formula; symmetry; method; calculated direct band gap [eV]
KBiTiO4; P21/c, #14; hybrid DFT (HSE06); 4.16